Computed values

| formula | space group | system | functional | remark | result |
|---|---|---|---|---|---|
| Sr-substituted m-phase Hf0.5Zr0.5O2 (P21/c) with a Sr cation fraction of 3.12% and a compensating O-vacancy fraction of 1.56% | - | Zr16Hf15SrO63 SQS supercell, one configuration, matched to the polar phase's (111) plane at -1% biaxial strain, own lowest-energy orientation | r2SCAN+rVV10 | not checked against measurements; the monoclinic phase is strongly distorted | short lattice constant of the pseudocubic cell 5.072 angstrom; second-longest pseudocubic lattice parameter 5.162 angstrom; pseudocubic long-axis length 5.369 angstrom |
| surface reaction SiHCl2_ads → SiCl2_ads + H_ads on single-crystal Rh(111) | - | - | optB88-vdW//rev-vdW-DF2 | not checked against measurements | reaction energy relative to isolated adsorbed species, without coadsorbate interactions -0.70 eV |
| adsorbed Si3H8 on the silicon-terminated (210) surface of TiSi (indexed with b < c < a) | - | - | rev-vdW-DF2 | this method missed its lab check; an adsorbate has partly split | adsorption energy ΔE_ads (exothermic negative) -2.41 eV; formation energy referenced to gas-phase SiH4 and H2 -2.25 eV |
| isolated slab with 6 metal-atom layers built from bulk P42/nmc ZrO2 in the (001) orientation | - | indexing cell: 3.6 × 3.6 × 5.2 Å, surface substitution: O → 2 F, count on each face: 1 per 26 Å² cell | LDA on r2SCAN+rVV10 geometries | not checked against measurements; the film left that phase as it relaxed, and what it became depends on the search | surface excess energy per unit area, averaged over the top and bottom surfaces and referenced to the crystal and free HF and H2O at 0 K -0.047 J m⁻²; relative energy (references: monoclinic P21/c bulk, free HF and free H2O, 0 K) 42.0 meV per cation; E_sub per substitution of 2 F for one O on the pristine slab, using HF and producing H2O (negative when energetically favoured) -2.760 eV; unsigned vacuum potential jump ΔV_vac between opposite faces 0.00 eV |
| a-HfO2 (6.7 OH/nm²) | - | reaction MeSH → SMe* + H* (by S-H scission; MeSH = methanethiol), simulation cell cross-section 1.19 nm² | HSE06-D3(BJ)//r2SCAN+rVV10 | r2SCAN+rVV10 missed its lab check on barriers; one patch of a glass that a learned potential made; other bonds change too | E_TS − E_IS, with the adsorbed state as initial state (IS) 0.42 eV; E_TS relative to the separated reactants -0.53 eV |
| HfN | #225 | tantalum diffusion by exchange with a vacancy, Hf-site substitutional–vacancy pair, vacancy also on the Hf site | PBEsol on r2SCAN geometries | not checked against measurements | E_b(solute–vacancy), with E_b > 0 for attraction 0.09 eV |
| gaseous CoI(CO) | - | name: carbonyliodocobalt | ωB97X-D3(BJ) | - | Hirshfeld charge q(Co) 0.25 e; Hirshfeld charge q(I) -0.30 e; carbonyl ligand Hirshfeld charge q(CO) 0.05 e; Hirshfeld atomic spin population of cobalt 2.05; Hirshfeld atomic spin population of iodine 0.01; Hirshfeld spin population on the carbonyl ligand -0.06 |
| uncharged 180° domain wall in an SnS-type monolayer of SnSe | - | at +2% strain along the armchair axis with the other axis held, started between two rows, two walls per 10 cells | r2SCAN+rVV10 | not checked against measurements; the wall may be at a saddle, and functionals differ widely | domain wall energy (negative if stripe domains are favored) 61.05 meV/Å; wall width (from the steepest gradient between rows) 5.5 Å; ratio of the peak polar displacement between domain walls to that of the monodomain layer 0.99 |
| N-doped amorphous In-Zn-O (one N_O, In:Zn = 2:1) | - | oxygen position formerly bound to indium at 2.09, 2.22 and 2.25 Å and zinc at 2.47 Å, Fermi level at the bottom of the conduction band, relative to half a molecule each of N2 and O2 | HISS | a learned potential made the glass; not checked against measurements, and a related check on crystals missed; a single hole may be bound too weakly; one site in one model | E_f (q = 0) 4.74 eV |
| gas-phase oxidative addition CoCp(CO) + NH3 → CoH(NH2)Cp(CO) | - | - | r2SCAN-D4//ωB97X-D3(BJ) | the same calculation in ωB97M-V missed its lab check on activation energies | ΔH‡(298 K) relative to separated reactants on the singlet surface 45.3 kJ mol⁻¹ |
| aqueous cleavage of the Ti-N bond of Ti(OOH)(OH)2-NHTi(OH)3 (a cluster model of titanium nitride in peroxide) by HF2⁻ | - | microsolvated by 3 extra waters, 1 mol/L etchant, metal binds the entering ligand first | PBE0-D3(BJ)/SMD//B3LYP-D4 | this method missed its lab check; the metal has fewer neighbors than in many solids, so may react far more easily than its film; the metal may hold too few waters; ωB97M-V's barriers on metals are below measured ones; forms with a further bridge, which can be much lower, were left out | Gibbs free energy of activation ΔG‡ at 25 °C for the greatest climb from the reactants or any previously reached minimum 24.9 kJ mol⁻¹; per-bond log10 TST rate (rate in s⁻¹) for 1 M etchant at T = 25 °C 8.4 |
| F2 adsorbed on α-cristobalite SiO2(101) with 2.4 –OSi(CH3)3 and 2.4 –OH per nm² | - | undissociated, 0.61 molecules/nm² | r2SCAN+rVV10 | not checked against measurements; one of several forms of this termination; at best metastable, as a reacted form is lower in r2SCAN+rVV10 | adsorbate binding energy E_b (more negative = stronger binding) -0.26 eV |